compound & system & method & remark & result \\
\hline
(2×1) Si$_{0.5}$Ge$_{0.5}$(100) with one hydrogen atom chemisorbed on each atom of the surface dimers & etch step (*Ge)(*Si)(*SiH)Ge(OH) + H2O(g) + H2O(g) → (*Ge)(*SiH)Ge(OH)2 + *SiH + H2O(g) (H2O breaking the Ge-Si back bond, with a second H2O as the proton's relay), at the Ge initially bonded to O (1.81 Å), Si (2.40 Å), Si (2.48 Å) and Ge (2.45 Å), breaking its 2.40 Å bond, 1.22 nm² cell & RPBE//r2SCAN+rVV10 & r2SCAN+rVV10 missed its lab check on barriers; one random arrangement of the alloy & activation barrier (from the adsorbed state) 2.06 eV; transition-state energy (relative to the separated reactants) 1.95 eV; reverse barrier (from the adsorbed products) 1.24 eV \\
β-Si$_{3}$N$_{4}$(0001), surface coverage 6.0 NH$_{2}$ nm⁻² and 6.0 NH nm⁻² & reaction N-SiH2Cl* + H → N-SiH2* + HCl (ligand's removal by a hydrogen atom; following N-H* + SiH2Cl2 → N-SiH2Cl* + HCl; the grafted Si is bonded to one NH of the surface), cell cross-section 1.50 nm² parallel to the surface & rev-vdW-DF2//r2SCAN+rVV10 & not checked against measurements; a lower path may exist & activation barrier (from the adsorbed state) 0.54 eV; transition-state energy (relative to the separated reactants) 0.35 eV; reverse barrier (from the adsorbed products) 0.27 eV; overall barrier (largest rise from any state to a later one, desorption included) 0.54 eV \\